(10-10)-oriented PdNi3 surface (No. 166), thickness t = 3.7 Å
functional: SOGGA
mean density of states in a window of roughly ±0.2 eV centred on E_F: 1.903 states/eV per atom
near-E_F spin polarization: -75.00 %
maximum atom-resolved spin moment: 0.861 Bohr magnetons

Zr4C3 (No. 65)
functional: vdW-DF-C09
mean density of states in a window of roughly ±0.4 eV centred on E_F: 0.433 states/eV per atom

(010)-oriented HfW3C4 surface (No. 12), thickness t = 4.7 Å
functional: r2SCAN meta-GGA
surface energy σ: 3.03 J m⁻²

rock-salt cadmium monoxide, V(Cd)⁰, 32-atom supercell, O-rich conditions
functional: MACE-MPA-0 (machine-learned potential)
E_f: 0.73 eV

YScTaNbO8 (No. 3)
functional: GGA-PBEsol
direction-averaged optical dielectric constant: 5.068
long-wavelength refractive index n_∞ averaged over polarisation directions: 2.251

(100)-oriented YbCuAs2 surface (No. 129), thickness t = 3.9 Å
functional: HSEsol
calculated E_g: 0.00 eV

Li3CuCl4 (R3m), (11-20) surface, 7.6 Å film
functional: HISS
valence band maximum below the vacuum level: 6.82 eV

Zr4GaSi (No. 97), V(Zr)⁰, 24-atom host supercell
functional: HSE06 hybrid DFT
mean density of states in a window of roughly ±0.4 eV centred on E_F: 0.680 states/eV per atom

(110)-oriented Pd5Ni surface (No. 123), thickness t = 7.7 Å
functional: GGA-PBEsol
mean density of states in a window of roughly ±0.2 eV centred on E_F: 1.755 states/eV per atom
near-E_F spin polarization: -37.71 %
maximum atom-resolved spin moment: 0.930 Bohr magnetons

(11-20)-oriented La3P2S surface (No. 164), thickness t = 4.2 Å
functional: r²SCAN+SOC
mean density of states in a window of roughly ±0.2 eV centred on E_F: 0.391 states/eV per atom

RaCd2Sb2 (P-3m1)
functional: HSE06 hybrid DFT
cell volume per atom: 34.0 Å³/atom

RhCoCu2Al6 (No. 156), Ge(Al) (next to 6 Al, 1 Co, 1 Cu and 3 Rh), 1 in every 18 substituted
functional: r2SCAN meta-GGA
mean density of states in a window of roughly ±0.4 eV centred on E_F: 0.292 states/eV per atom

Mg2CdHgSe4 (No. 8)
functional: GGA-PBEsol
ΔH_f: -0.79 eV per atom

disilicon carbide (Si2C) (No. 119), (100) face, thickness t = 8.1 Å
functional: DFT-LDA
electron work function: 4.77 eV

Ca4Cu6AlInSn8 (I-42m)
functional: r2SCAN meta-GGA
D_calc: 6.149 g/cm3
avg. NN distance r_NN: 2.762 Å
lattice constant a: 6.162 Å
lattice constant c: 23.23 Å
mean separation ⟨d⟩ between aluminum and its 8 closest neighbors: 2.889 Å
mean separation ⟨d⟩ between indium and its 8 closest neighbors: 2.956 Å

TiNb, (110)-oriented slab, approx. thickness 10 Å, Ta instead of the outermost Nb
functional: GGA-PBEsol
avg. NN distance r_NN: 2.724 Å
thickness d from the bottommost to the topmost atom: 7.079 Å
distance from a substituted site to the nearest host atom in the film: 2.733 Å

Y2VO5 (No. 15), Fe(V), 1 in every 4 substituted
functional: r²SCAN+rVV10
remark: doubtful: it includes the strain energy of another functional's geometry
ΔE_sub: 2.57 eV

Pb4Sn2Se3Te3 (P1), neutral Cu interstitial, 24-atom cell, from the pure elements
functional: r²SCAN+rVV10
E_f: 1.24 eV

Na2Cu3Ge4O12 (No. 2), Sb(Ge) (5-fold site), 1 in every 8 substituted
functional: HSE06 hybrid DFT
remark: not the ground state; doubtful: the cells may differ in a second way, such as a distortion that only some of them made, so their differences needn't come from the stated change
calculated width of the largest electronic gap close to E_F: 0.908 eV
calculated ε(lowest unoccupied) − ε(highest occupied): 0.521 eV

WAl12 (Im-3), Si substituting for Al, 1 in 24
functional: TM
remark: doubtful: it includes the strain energy of another functional's geometry
ΔE_sub: -0.04 eV

TaNb5Ir2 (No. 115), Ir(Ta)⁰, 32-atom host supercell
functional: optB88-vdW
mean density of states in a window of roughly ±0.4 eV centred on E_F: 0.796 states/eV per atom

TiPt4Se5Te5 (No. 156), V(Te)⁰ (site 3 of 5), 45-atom supercell, referenced to the pure elements
functional: rVV10
E_f: 1.35 eV

SrSbS2I (No. 11)
functional: SOGGA
calculated smallest direct gap: 2.053 eV

Pd9GaSn2 (I4mm)
functional: HSE06 hybrid DFT
mean density of states in a window of roughly ±0.4 eV centred on E_F: 0.283 states/eV per atom